DFT results

4H-SiC(11-20) surface covered with nitrided SiO2, Si atom (bonded to 1 O at 1.61 Å, 2 N at 1.72 to 1.87 Å and 1 C at 1.86 Å; 2.0 Å from the defect's centre; 0.7 Å into the 4H-SiC from the interface) at interstitial H (charge +1; 1.9 Å into the 4H-SiC from the interface) in a stack by HSE06 hybrid DFT (remark: one small model of the interface) => intrinsic-atomic-orbital (IAO) charge of Si (ground state) 1.49 e
SiO2 on (110)-oriented Si0.75Ge0.25 strained to match the silicon lattice, Si atom (bonded to 3 Si at 2.35 to 2.37 Å; 0.0 Å from the defect's centre; 0.6 Å into the Si0.75Ge0.25 from the interface) at a Si dangling bond (backed by three Si, a centre of the Pb family) (charge -1; 0.6 Å into the Si0.75Ge0.25 from the interface) in a stack by HSE06 hybrid DFT (remark: one small model of the interface) => intrinsic-atomic-orbital (IAO) charge of Si (ground state) -0.35 e
SiO2 on polar GaN surfaces, added Si atom (bonded to 3 N at 1.85 to 1.93 Å; 0.6 Å into the GaN from the interface at the Ga face (0001) of GaN) at a Ga dangling bond (backed by three N) with Si in place of the Ga (charge 0; 0.6 Å into the GaN from the interface at the Ga face (0001) of GaN) in a stack by HSE06 hybrid DFT (remark: one small model of the interface) => intrinsic-atomic-orbital (IAO) charge of Si (ground state) 0.73 e
pseudomorphic silicon on Si0.75Ge0.25(001), Si atom (bonded to 1 H at 1.60 Å and 3 Si at 2.34 to 2.35 Å; bonded to the added H; 0.4 Å into the Si from the interface) at interstitial H (charge +1; 1.3 Å into the Si from the interface) in a stack by HSE06 hybrid DFT (remark: one small model of the interface) => intrinsic-atomic-orbital (IAO) charge of Si (ground state) 0.23 e